ordered LaIn$_{0.5}$Ga$_{0.5}$ in No. 123 was studied in WC, where its V/N equals 28.1 Å³ per atom.